Simulation summary

formula; case; theory; remark; nearest-neighbor distance of Au [angstrom]
an extra Au atom in hydrogenated amorphous silicon nitride (SiN:H) with 20% H; charge -1, mean over cells' lowest sites; r²SCAN; "this method missed its lab check; the glass is a bond-switching model"; 1.77